- Cu_6 on unpassivated Ge(100) p(2×2) (buckled-dimer reconstruction), lowest-energy structure found, unreacted with the surface: HSE06+D3(BJ)//r²SCAN+rVV10 (remark: the same calculation in r2SCAN+rVV10 missed its lab check; an atom lies within the surface; includes the cost of raising sunken adatoms to the surface; rests on an intact structure that is metastable against reacting with the surface) −E_form per atom of the adsorbed cluster, relative to isolated adatoms (positive = stable) 0.13 eV
- hydroxylated α-cristobalite SiO2(101) (single silanols, 4.9 OH/nm²), band of the Si-O stretch of OH bonded to Si (one mode per cell) at the reacting site after the step Zr-O-H* + Hf(NMe2)4 → Zr-O-Hf(NMe2)3* + HNMe2 (earlier: ZrCl4 binds at O-H and loses Cl as HCl, then H2O replaces the grafted group's Cl with OH, releasing HCl (three times)), simulation cell of 1.6 nm²: r²SCAN+rVV10 (remark: such values missed their lab check in r2SCAN+rVV10; the product may have lower forms) ω_harm 992 cm^-1, ω_harm (D in place of H) 986 cm^-1
- NH2/OH/NH-terminated a-Si2N2O (1.7, 3.4 and 3.4 groups/nm², respectively), etch step (*NH)2(*O)Si(OH) + HF(g) + H2O(g) → (*NH)2(*O)SiF + H2O(g) + H2O(g) (HF replacing OH, with H2O as the proton's relay), cleavage of the 1.62 Å bond of the Si initially coordinated by O at 1.62 and 1.66 Å and N at 1.70 and 1.73 Å, cell area 1.18 nm²: HSE06-D3(BJ)//r²SCAN+rVV10 (remark: r2SCAN+rVV10 missed its lab check on barriers; a higher saddle may lie on the way; its edge-sharing tetrahedra may be unusually reactive; one patch of a glass that a learned potential made; one site of one small amorphous model; the saddle may be that of another motion; the surface is metastable, as it has a lower form) activation energy from the adsorbed state 1.36 eV, ΔETS vs. isolated reactants -0.18 eV, E(TS) − E(adsorbed products) 0.77 eV, overall activation barrier including desorption (largest uphill energy difference from any state to a later one) 1.36 eV
- clean InAs(110), reaction Te (adatom) + As (top layer) → Te (top layer) + As (adatom) (an adatom's exchange into the top layer), 1.57 nm² cell: rev-vdW-DF2//r²SCAN+rVV10 (remark: not checked against measurements) energy of reaction 0.06 eV
- Ni in Fm-3m, #225, interstitial iodine atom (I(i)), ferromagnetic, I takes a site of Ni and pushes that atom out, under 1 bar each of HI and H2, if no compound forms: RPBE (remark: not checked against measurements; the lowest interstitial has a host atom off its site, which may take a high barrier to reach; in the undisturbed crystal it would dissolve less, bind to vacancies more strongly and perhaps move faster; the small cell strains the interstitial, raising its energy) common logarithm of the equilibrium I-to-host atom ratio in solid solution at 100 °C -96.6, common logarithm of the equilibrium I-to-host atom ratio in solid solution at 400 °C -55.1, common logarithm of the equilibrium I-to-host atom ratio in solid solution at 800 °C -35.8
- Ta(110)-supported Zn5 cluster, unreacted adsorbed state: PBEsol (remark: the same calculation in r2SCAN+rVV10 missed its lab check) energy of the heaped or upright form relative to the flat-lying form 0.58 eV
- bare Cu(111), C atom (bonded to 3 H and C; one of 2 alike) of intact adsorbed SiH3(NEt2), coverage 1.14 per nm²: r²SCAN ΔSCF on r²SCAN+rVV10 geometries (remark: not checked against measurements) initial-state part of the C 1s shift (relative to C bonded to 3 H and C in gaseous SiH3(NEt2), after adding the adsorbate-free surface's work function) 1.22 eV
- 2×1 reconstructed (001) surface of 3C-SiC covered with H, reaction SiH3(g) + H* → SiH4(g) (abstraction by a radical) at a surface Si atom, surface supercell of 1.52 nm²: transition-state theory on ωB97M-V//r²SCAN+rVV10 (remark: r2SCAN+rVV10 missed its lab check on barriers; a barrierless path may exist) log₁₀ of the rate of crossing the barrier from the gas, per free site, in s⁻¹, at p = 1 Torr and T = 1100 °C 4.0, log₁₀ of the rate of crossing the barrier from the gas, per free site, in s⁻¹, at p = 1 Torr and T = 1350 °C 4.2, log₁₀ of the rate of crossing the barrier from the gas, per free site, in s⁻¹, at p = 1 Torr and T = 1600 °C 4.4
- beta-Si3N4, silver on the silicon site (Ag(Si)), charge 0, spin 3/2, about Cs symmetry, nucleus: Si with 4 N at 1.72 to 1.73 Å, 1.73 Å from the atom with the most spin, the higher in axial coupling's size of 2 such: HSE06 (remark: the isotropic part lacks core polarization) smallest-magnitude principal value of the ²⁹Si hyperfine tensor 7.59 MHz, ²⁹Si principal hyperfine coupling constant (intermediate in magnitude) 8.91 MHz, ²⁹Si A-tensor eigenvalue of greatest magnitude 8.95 MHz
- decomposition of SiH2Cl2* to SiHCl2* + H* over silicon-terminated CoSi2(111) with preadsorbed cobalt (5.4 atoms/nm²), A = 1.12 nm²: optB88-vdW//rev-vdW-DF2 (remark: the same calculation in rev-vdW-DF2 missed its lab check on clean surfaces' barriers; the top lies below the separated reactants or products) activation barrier for the back reaction starting from separately adsorbed products -0.05 eV, apparent activation energy relative to the gas-phase reactant -2.28 eV
- α-Al2O3 in R-3c, #167, carbon–vacancy complex (C(Al)–V(Al)), charge +1, spin 3/2, about C1 symmetry, nucleus: C with 3 O at 1.28 to 1.29 Å, part of the defect, 6.88 Å from the atom with the most spin: DD-PBE0 on HSE06 geometries (remark: a state with opposed spins is lower; the ground state is unsure) isotropic ¹³C hyperfine coupling constant 0.03 MHz, ¹³C anisotropic hyperfine parameter b (A∥ = a + 2b) 0.30 MHz, Voronoi spin population of the atom 0.000 electrons
- gallium-doped Hf0.25Zr0.75O2 in the polar Pca2_1 phase, Ga on 6.25% of cation sites with compensating V_O on 1.56% of O sites, stress-free, one Zr23Hf7Ga2O63 SQS, homogeneous ferroelectric reversal, oxygen shifting across the cation planes via the Pbcm phase: HSE06 on r²SCAN+rVV10 geometries calculated energy band gap (at the transition state) 5.0 eV
- amorphous oxide with a metal composition of In:Ga:Zn = 1:4:1, O atom (neighbours Ga at 1.85 Å (which has 4 O), Ga at 1.92 Å (5 O), Ga at 2.09 Å (5 O); 3.06 Å from the defect) at an O vacancy holding one H (charge +1; as H on metal; the missing O was bonded to 1 In, 1 Ga and 1 Zn; nearest metals Ga at 1.9 Å, In at 2.2 Å, Zn at 2.2 Å, Ga at 3.4 Å and Ga at 3.6 Å): r²SCAN (remark: such values missed their lab check; a learned potential made the glass) ¹⁷O QCC (C_Q) 4.85 MHz, EFG asymmetry parameter η 0.29
- ZrB2 in P6/mmm, O trapped at a vacancy of B, O next to 1 B: PBEsol on rescaled r²SCAN geometries (remark: not checked against measurements) binding energy of interstitial oxygen to the vacancy excluding ZPE (positive for attraction) 3.26 eV, vacancy trap binding energy for the oxygen interstitial (attraction positive, r2SCAN ZPVE included) 3.29 eV
- near-interface O vacancy in GeO2/Ge(001), layer: amorphous GeO2, distance from interface 2: 0.9 Å, bonded atoms: 2 Ge: HISS (remark: one site in one model; a metastable level in HSE06; the same calculation in HSE06 missed its lab check) Fermi energy relative to the Ge VBM at which charge states +2 and +1 are equally stable 0.04 eV
- In-Zn-O in the amorphous phase (In:Zn at. ratio 1:5), Zn atom (neighbours O at 1.96, 1.97 and 1.97 Å; H at 1.63 Å; nearest metal Zn at 2.86 Å; 1.63 Å from the defect) at interstitial H (charge -1; as H on metal; nearest metals Zn at 1.6 Å, In at 1.9 Å, Zn at 2.2 Å, Zn at 3.1 Å and In at 3.2 Å): LAK on r²SCAN geometries (remark: such values missed their lab check; a learned potential made the glass; usually not the lowest form at this charge; includes a lasting rearrangement of the glass) nuclear quadrupole coupling constant C_Q of ⁶⁷Zn 15.7 MHz, EFG asymmetry parameter η 0.82